Computed values

When hexagonal Pt₆InGa₅ [P6̄2m] is calculated with DFT (r2SCAN), the incompressibility is 151 GPa. We ran r²SCAN+rVV10 on tetragonal Cs₂RbMg₂Cl₇ [I4/mmm] and found that its volume is 28.0 Å^3/atom. We ran r²SCAN+rVV10 on Cs12Ag5BiCuV5Te20Se4 [F222] and found that its shear modulus is 5 GPa and its Young modulus is 13 GPa. We ran hybrid DFT (HSE06) on tetragonal ordered Mg₀.₇₅Cd₀.₂₅Se [I4̄2m] and found that its calculated bandgap energy is 3.08 eV.